Crystal	Symmetry	Theory	Enthalpy of formation [eV per atom]
Hf₃O₈Ti	I4̄2m	SevenNet-0 (machine-learned potential)	-3.43